Calculated properties

Task: estimate the transition-state theory with Eckart tunneling on PW6B95-D3(BJ)//ωB97X-D3(BJ) result for the gas-phase oxidative addition Rh(EtCp) + NH3 → RhH(EtCp)(NH2) (remark: the same calculation in ωB97M-V missed its lab check on rates; needs a change of spin, so may be far slower; may be far slower at low pressure).
Answer: log10 of the rate constant in cm³ molecule⁻¹ s⁻¹ (100 °C, triplet path, high-pressure limit) -16.3, log10 of the rate constant in cm³ molecule⁻¹ s⁻¹ (200 °C, triplet path, high-pressure limit) -15.8, log10 of the rate constant in cm³ molecule⁻¹ s⁻¹ (300 °C, triplet path, high-pressure limit) -15.4 and log10 of the rate constant in cm³ molecule⁻¹ s⁻¹ (400 °C, triplet path, high-pressure limit) -15.0

Q: What does transition-state theory with Eckart tunneling on r²SCAN-D4//ωB97X-D3(BJ) give for the abstraction CrO2Cl2(g) + H(g) → CrO2Cl(g) + HCl(g) (remark: not checked against measurements)?
A: The log10 of the rate constant in cm³ molecule⁻¹ s⁻¹ (100 °C, high-pressure limit) is -9.6, the log10 of the rate constant in cm³ molecule⁻¹ s⁻¹ (200 °C, high-pressure limit) is -9.6, the log10 of the rate constant in cm³ molecule⁻¹ s⁻¹ (300 °C, high-pressure limit) is -9.7 and the log10 of the rate constant in cm³ molecule⁻¹ s⁻¹ (400 °C, high-pressure limit) is -9.7.

Task: estimate the transition-state theory with Eckart tunneling on PBE0-D3(BJ)//ωB97X-D3(BJ) result for the gas-phase addition MoO2I2 + SiH4 → Mo(SiH3O)(OH)I2 (remark: not checked against measurements; needs a change of spin, so may be far slower; may be far slower at low pressure; a path in another spin may be far faster).
Answer: log10 of the rate constant in cm³ molecule⁻¹ s⁻¹ (100 °C, singlet path, high-pressure limit) -35.3, log10 of the rate constant in cm³ molecule⁻¹ s⁻¹ (200 °C, singlet path, high-pressure limit) -30.9, log10 of the rate constant in cm³ molecule⁻¹ s⁻¹ (300 °C, singlet path, high-pressure limit) -27.9 and log10 of the rate constant in cm³ molecule⁻¹ s⁻¹ (400 °C, singlet path, high-pressure limit) -25.7

Task: estimate the transition-state theory with Eckart tunneling on PBE0-D3(BJ)//ωB97X-D3(BJ) result for the gas-phase abstraction Ir(EtCp)(chd) + CH3 → Ir(cyclo[CH2CHCHCHCHCH])(EtCp) + CH4 (chd: 1,3-cyclohexadiene) (remark: not checked against measurements).
Answer: log10 of the rate constant in cm³ molecule⁻¹ s⁻¹ (100 °C, high-pressure limit) -15.9, log10 of the rate constant in cm³ molecule⁻¹ s⁻¹ (200 °C, high-pressure limit) -15.5, log10 of the rate constant in cm³ molecule⁻¹ s⁻¹ (300 °C, high-pressure limit) -15.1 and log10 of the rate constant in cm³ molecule⁻¹ s⁻¹ (400 °C, high-pressure limit) -14.8

Task: estimate the transition-state theory with Eckart tunneling on CCSD(T)//ωB97X-D3(BJ) result for gas-phase silyl group transfer between SiH2Cl2 and Si2H6 producing SiH3SiHCl2 and SiH4 (remark: not checked against measurements).
Answer: log10 of the rate constant in cm³ molecule⁻¹ s⁻¹ (100 °C, high-pressure limit) -51.8, log10 of the rate constant in cm³ molecule⁻¹ s⁻¹ (200 °C, high-pressure limit) -43.9, log10 of the rate constant in cm³ molecule⁻¹ s⁻¹ (300 °C, high-pressure limit) -38.8 and log10 of the rate constant in cm³ molecule⁻¹ s⁻¹ (400 °C, high-pressure limit) -35.1

Q: What does transition-state theory with Eckart tunneling on r²SCAN-D4//ωB97X-D3(BJ) give for the gas-phase formation of SiCl2(CH3)2 and CH4 from SiCl(CH3)3 and HCl by protonolysis (remark: the same calculation in ωB97M-V missed its lab check on rates)?
A: The log10 of the rate constant in cm³ molecule⁻¹ s⁻¹ (100 °C, high-pressure limit) is -32.8, the log10 of the rate constant in cm³ molecule⁻¹ s⁻¹ (200 °C, high-pressure limit) is -28.7, the log10 of the rate constant in cm³ molecule⁻¹ s⁻¹ (300 °C, high-pressure limit) is -26.0 and the log10 of the rate constant in cm³ molecule⁻¹ s⁻¹ (400 °C, high-pressure limit) is -24.0.

Q: What does transition-state theory with Eckart tunneling on PBE0-D3(BJ)//ωB97X-D3(BJ) give for the gas-phase abstraction Zn(CH3)2 + H → Zn(CH2)(CH3) + H2?
A: The log10 of the rate constant in cm³ molecule⁻¹ s⁻¹ (100 °C, high-pressure limit) is -13.4, the log10 of the rate constant in cm³ molecule⁻¹ s⁻¹ (200 °C, high-pressure limit) is -12.8, the log10 of the rate constant in cm³ molecule⁻¹ s⁻¹ (300 °C, high-pressure limit) is -12.3 and the log10 of the rate constant in cm³ molecule⁻¹ s⁻¹ (400 °C, high-pressure limit) is -12.0.

Q: What does transition-state theory with Eckart tunneling on PBE0-D3(BJ)//ωB97X-D3(BJ) give for the gas-phase reaction Ru(cyclo[CHCHCHCHN])(EtCp) + Si(OH)(NH2)3 → Ru(OSi(NH2)3)(EtCp) + cyclo[CHCHCHCHNH] (second reactant: a molecular model of a silanol on nitride; surface modeled: silicon nitride) (remark: not checked against measurements; another of the model's groups binds in the highest saddle, which may lie too low; part of the path wasn't followed, so the barrier may be higher)?
A: The log10 of the rate constant in cm³ molecule⁻¹ s⁻¹ (100 °C, high-pressure limit) is -26.2, the log10 of the rate constant in cm³ molecule⁻¹ s⁻¹ (200 °C, high-pressure limit) is -24.1, the log10 of the rate constant in cm³ molecule⁻¹ s⁻¹ (300 °C, high-pressure limit) is -22.8 and the log10 of the rate constant in cm³ molecule⁻¹ s⁻¹ (400 °C, high-pressure limit) is -21.8.

Q: What does transition-state theory with Eckart tunneling on r²SCAN-D4//ωB97X-D3(BJ) give for the gas-phase reaction MoH2Cp2 + Si(NH2)4 → MoH2(NHSi(NH2)3)Cp + CpH (second reactant: a molecular model of an amino group; surface modeled: silicon nitride) (remark: not checked against measurements; another of the model's groups binds in the highest saddle, which may lie too low)?
A: The log10 of the rate constant in cm³ molecule⁻¹ s⁻¹ (100 °C, high-pressure limit) is -36.1, the log10 of the rate constant in cm³ molecule⁻¹ s⁻¹ (200 °C, high-pressure limit) is -31.7, the log10 of the rate constant in cm³ molecule⁻¹ s⁻¹ (300 °C, high-pressure limit) is -28.9 and the log10 of the rate constant in cm³ molecule⁻¹ s⁻¹ (400 °C, high-pressure limit) is -26.8.

Q: What does transition-state theory with Eckart tunneling on PW6B95-D3(BJ)//ωB97X-D3(BJ) give for the conversion of Rh(acac)(CO) to RhH(acac)(CH3)(CO) by vapor-phase oxidative addition of CH4 (acac: acetylacetonate) (remark: the same calculation in ωB97M-V missed its lab check on rates; overstated, as the saddle lies below the reactants; may be far slower at low pressure)?
A: The log10 of the rate constant in cm³ molecule⁻¹ s⁻¹ (100 °C, high-pressure limit) is -12.1, the log10 of the rate constant in cm³ molecule⁻¹ s⁻¹ (200 °C, high-pressure limit) is -12.3, the log10 of the rate constant in cm³ molecule⁻¹ s⁻¹ (300 °C, high-pressure limit) is -12.4 and the log10 of the rate constant in cm³ molecule⁻¹ s⁻¹ (400 °C, high-pressure limit) is -12.4.

Task: estimate the transition-state theory with Eckart tunneling on ωB97M-V//ωB97X-D3(BJ) result for the gas-phase abstraction Ru(dmbd)(CO)3 + NH2 → Ru(CH3C(CH2)C(CH2)CH2)(CO)3 + NH3 (dmbd: 2,3-dimethylbutadiene) (remark: not checked against measurements).
Answer: log10 of the rate constant in cm³ molecule⁻¹ s⁻¹ (100 °C, high-pressure limit) -16.7, log10 of the rate constant in cm³ molecule⁻¹ s⁻¹ (200 °C, high-pressure limit) -16.1, log10 of the rate constant in cm³ molecule⁻¹ s⁻¹ (300 °C, high-pressure limit) -15.7 and log10 of the rate constant in cm³ molecule⁻¹ s⁻¹ (400 °C, high-pressure limit) -15.3

Q: What does transition-state theory with Eckart tunneling on PBE0-D3(BJ)//ωB97X-D3(BJ) give for the gas-phase reaction Si(CH3)3(OCH3) + C6H5OH → Si(CH3)3(OC6H5) + CH3OH (second reactant: a molecular model of a phenolic hydroxyl; surface modeled: an oxidised carbon mask, or a resist) (remark: not checked against measurements)?
A: The log10 of the rate constant in cm³ molecule⁻¹ s⁻¹ (100 °C, high-pressure limit) is -32.1, the log10 of the rate constant in cm³ molecule⁻¹ s⁻¹ (200 °C, high-pressure limit) is -28.8, the log10 of the rate constant in cm³ molecule⁻¹ s⁻¹ (300 °C, high-pressure limit) is -26.6 and the log10 of the rate constant in cm³ molecule⁻¹ s⁻¹ (400 °C, high-pressure limit) is -25.1.

Q: What does transition-state theory with Eckart tunneling on ωB97M-V//ωB97X-D3(BJ) give for the gas-phase reaction WF6 + Si(OH)(CH3)(OSiH3)2 → W(OSi(CH3)(OSiH3)2)F5 + HF (second reactant: a molecular model of a silanol beside a methyl; surface modeled: a low-k organosilicate) (remark: not checked against measurements)?
A: The log10 of the rate constant in cm³ molecule⁻¹ s⁻¹ (100 °C, high-pressure limit) is -23.1, the log10 of the rate constant in cm³ molecule⁻¹ s⁻¹ (200 °C, high-pressure limit) is -21.6, the log10 of the rate constant in cm³ molecule⁻¹ s⁻¹ (300 °C, high-pressure limit) is -20.7 and the log10 of the rate constant in cm³ molecule⁻¹ s⁻¹ (400 °C, high-pressure limit) is -20.0.

Task: estimate the transition-state theory with Eckart tunneling on PBE0-D3(BJ)//ωB97X-D3(BJ) result for the gas-phase abstraction Ru(CH2CHCHCH2)(PhEt) + Cl → Ru(cyclo[C(CHCH3)CHCHCHCHCH])(CH2CHCHCH2) + HCl (PhEt: ethylbenzene) (remark: not checked against measurements; in ωB97M-V at 300 °C it's limited by collisions, so only an upper bound; overstated, as the saddle lies below the reactants; the pair may be trapped as a complex).
Answer: log10 of the rate constant in cm³ molecule⁻¹ s⁻¹ (100 °C, high-pressure limit) -9.4, log10 of the rate constant in cm³ molecule⁻¹ s⁻¹ (200 °C, high-pressure limit) -9.4, log10 of the rate constant in cm³ molecule⁻¹ s⁻¹ (300 °C, high-pressure limit) -9.3 and log10 of the rate constant in cm³ molecule⁻¹ s⁻¹ (400 °C, high-pressure limit) -9.3

Q: What does transition-state theory with Eckart tunneling on CCSD(T)//ωB97X-D3(BJ) give for the gas-phase oxidative addition of CH4 to PtCl2(CO) to form PtH(CH3)Cl2(CO) (remark: the same calculation in ωB97M-V missed its lab check on rates; may be far slower at low pressure; its basis overbinds saddles with such heavy atoms, so the barrier is probably too low)?
A: The log10 of the rate constant in cm³ molecule⁻¹ s⁻¹ (100 °C, high-pressure limit) is -18.5, the log10 of the rate constant in cm³ molecule⁻¹ s⁻¹ (200 °C, high-pressure limit) is -17.3, the log10 of the rate constant in cm³ molecule⁻¹ s⁻¹ (300 °C, high-pressure limit) is -16.4 and the log10 of the rate constant in cm³ molecule⁻¹ s⁻¹ (400 °C, high-pressure limit) is -15.7.

Task: estimate the transition-state theory with Eckart tunneling on PW6B95-D3(BJ)//ωB97X-D3(BJ) result for the gas-phase reaction Si(CH3)2(N(CH3)2)2 + SiF(OH)(OSiH3)2 → Si(CH3)2(N(CH3)2)(OSiF(OSiH3)2) + HN(CH3)2 (second reactant: a molecular model of a silanol beside a fluoride; surface modeled: silica) (remark: not checked against measurements; part of the path wasn't followed, so the barrier may be higher).
Answer: log10 of the rate constant in cm³ molecule⁻¹ s⁻¹ (100 °C, high-pressure limit) -21.0, log10 of the rate constant in cm³ molecule⁻¹ s⁻¹ (200 °C, high-pressure limit) -20.4, log10 of the rate constant in cm³ molecule⁻¹ s⁻¹ (300 °C, high-pressure limit) -20.0 and log10 of the rate constant in cm³ molecule⁻¹ s⁻¹ (400 °C, high-pressure limit) -19.7